First-principles data

Calculations on rhombohedral CsF3 (cesium trifluoride) (#166) with DFT-PBEsol yield a bulk modulus of 21 GPa.

With HISS, we obtain for tetragonal As4BeGe2Zn (#82) a calculated band gap of 1.68 eV.

Calculations on orthorhombic Cu2S3Si (#44) with HSEsol yield a bulk modulus of 91 GPa.

With PET-MAD-S 1.6 (machine-learned potential), we obtain for rhombohedral LiGaTe2 (lithium gallium telluride) (#166) a shear modulus (Hill average) of 20.30 GPa, a Young's modulus (Hill average) of 51.27 GPa, an elastic constant C11 of 63.81 GPa, an elastic constant C12 of 34.29 GPa, an elastic constant C13 of 17.27 GPa and an elastic constant C33 of 61.07 GPa.